When a surface Pd atom (bonded to 9 Pd, and to W of the adsorbate; 0.1 Å below the adsorbate-free surface's top heavy atom; one of 2 alike) beside the adsorbed product of the step WCl5 → WCl4* + Cl* on adsorbate-free Pd(111) (0.95 nm⁻² coverage) is calculated with RPBE ΔSCF on r2SCAN+rVV10 geometries (remark: its lab check passed, but had no case like this; the product may have lower forms), the core-level Pd 3d5/2 binding energy (from the Fermi level, calibrated to one measured line) is 335.87 eV and the core-level Pd 3d5/2 binding-energy shift (relative to the substrate's own line) is 0.79 eV.